Compound, Method, Remark, Shortest distance to an Zr atom at the bottom of the step [Å], Absolute Hirshfeld spin moment at the foot of the step [Bohr magnetons]
single adatom of Co at a step of type A (square microfacet) on Zr(0001), DFT-PBEsol, functionals disagree on its spin, 2.43, 0.00